Simulation summary

Calculations on a randomly mixed alloy of NiW0.5Mo0.5O4 [P2/c] with r2SCAN+U yield an average W–O nearest-neighbor distance of 1.94 angstrom and an average Mo–O nearest-neighbor distance of 1.94 angstrom.
With r2SCAN+rVV10, we obtain for a random alloy of Pt0.619W0.381Se2 [P-3m1] an average Pt–Se nearest-neighbor distance of 2.52 angstrom and an average W–Se nearest-neighbor distance of 2.58 angstrom.
Calculations on a randomly mixed alloy of VMo0.5P0.5O5 [P4/n] with r2SCAN+U+rVV10 yield an average Mo–O nearest-neighbor distance of 1.76 angstrom and an average P–O nearest-neighbor distance of 1.54 angstrom.
Calculations on a randomly mixed alloy of Sc1.938Al0.062Te3 [Fddd] with r2SCAN+rVV10 yield an average Sc–Te nearest-neighbor distance of 2.92 angstrom and an average Al–Te nearest-neighbor distance of 2.83 angstrom.